Simulation summary

bare TiN(111), ending in Ti
functional: r2SCAN ΔSCF on r2SCAN+rVV10 geometries
remark: its lab check passed, but had no case like this; its calibration, in a metal, may not carry over
core-level Ti 2p3/2 binding energy (interior line, in the bulk, from the Fermi level, calibrated to one measured line): 454.73 eV

hydroxylated anatase TiO2(001) surface (4.7 terminal OH/nm²), surface Ti atom (bonded to 6 O; 1.5 Å below the adsorbate-free surface's top heavy atom) beside the adsorbed product of the step O-H* + TiCl4 → O-TiCl3* + HCl, coverage 0.78 per nm²
functional: PBEsol ΔSCF on r2SCAN+rVV10 geometries
remark: its lab check passed, but had no case like this; the real surface's full reconstruction is left out; its calibration, in a metal, may not carry over; the product may have lower forms; less sure, as electrons probably drifted into a level that the hole pulls down; less sure for a transition metal in a compound
core-level Ti 2p3/2 binding energy (from the vacuum level of the adsorbate-free surface, calibrated to one measured line): 462.99 eV

bare C54-phase TiSi2(001), surface Ti atom (bonded to H and 8 Si; level with the adsorbate-free surface's top heavy atom) beside reacted GeH4 (split into GeH3 (on Si and Ti) and H (on Si and Ti)), coverage 0.64 per nm²
functional: r2SCAN ΔSCF on r2SCAN+rVV10 geometries
remark: its lab check passed, but had no case like this; the thin slab distorts; the surface is metastable, as it has a lower form; its calibration, in a metal, may not carry over; other products may be lower
core-level Ti 2p3/2 binding energy (from the Fermi level, calibrated to one measured line): 453.89 eV